Calculated properties

crystal & symmetry & case & theory & DOS within ~0.2 eV of E$_{F}$ [states/eV per atom] \\
\hline
In$_{2}$AlP$_{2}$Sb & P3m1 & on the lattice of In2GaP2Sb & PBEsol & 0.056 \\
TaNbVN3 & Amm2 & - & LDA & 0.152 \\